Simulation summary

[r2SCAN + one-dimensional multiphonon theory with HSE06 coupling] monoclinic HfO2 (P21/c), Mo on Hf's site, net spin 1 μB at charge +1 and 2 μB at charge 0 (remark: the host also self-traps holes; from an extrapolated curve; such values missed their lab check badly, and real capture can be far faster): hole-capture cross section of the 0 charge state at room temperature, direct multiphonon process = 1e-18 cm²